First-principles data

According to DFT (r2SCAN), O vacancy in the vicinity of the a-SiO2/a-La2O3 interface (2.9 Å into the amorphous La2O3 from interface 2, at a site bonded to 4 La) (remark: one site in one model; shallow levels aren't counted; includes a wider rearrangement of the stack; the carrier is trapped on other atoms nearby; a lower structure may be missing) has a stable charge state at the VBM of amorphous La2O3 of 2 e and a q at EF = E_CBM of amorphous La2O3 of 0.00 e.
At the hybrid DFT (HSE06) level, interstitial H near the interface of amorphous La2O3 on amorphous HfO2 (6.3 Å into the amorphous La2O3 from interface 2, bonded to 1 O at charge +1, bonded to 4 La at charge -1) (remark: one site in one model; shallow levels aren't counted; its depth differs with its charge) shows a stable charge state at the VBM of amorphous La2O3 of 1 e and a q at EF = E_CBM of amorphous La2O3 of -1 e.